Simulation summary

Formula, System, Method, Remark, "Infrared intensity (per cell, field normal to the surface) [km/mol]"
a-SiO₂ terminated by OH at an areal density of 4.1 nm⁻², "band of the Si-O stretch of O bonded to C and Si (mixed with the symmetric Si-O stretch of O bonded to two Si; O-C stretch of CH3 bonded to O; 2 modes per cell) at the reacting site after the step O-H* + Si(nPr)(OMe)3 → O-Si(OMe)3* + C3H8, cell area 1.5 nm²", rev-vdW-DF2, "not checked against measurements; one small patch, and a learned potential made the glass; the product may have lower forms", 12